Computed values

Calculations on Ga3AlN3As (P3m1) with PET-OMat-S (machine-learned potential) yield a softest optical mode frequency at q = 0 (negative if unstable) of 76.92 cm⁻¹.